Q: What does r2SCAN+rVV10 give for the Pb_Sb defect in Nb3Sb2Te5 (#217) (site fraction 1/8)?
A: The M_tot per cell is 1 Bohr magnetons and the maximum local spin moment is 0.186 Bohr magnetons.